With DFT-LDA, we obtain for Nb2SbO7F (space group Amm2, orthorhombic) (remark: doubtful: the cell and its end members may not have kept one structure) an enthalpy of mixing ΔH_mix from the Cmmm end members Sb3O7F and Nb3O7F of 22.97 meV atom⁻¹.

With r²SCAN, we obtain for NbSb2O7F (space group Cmmm, orthorhombic) (remark: doubtful: it includes the strain energy of another functional's geometry) an enthalpy of mixing ΔH_mix from the Cmmm end members Sb3O7F and Nb3O7F of 72.61 meV atom⁻¹.